Calculated properties

crystal	symmetry	functional	remark	energy of mixing from Cd2Zn2STe3 and Cd2Mg2STe3 in the P3m1 structure [meV/atom]
Cd4Mg3ZnS2Te6	Cm	HSE06	doubtful: it includes the strain energy of another functional's geometry	-18.87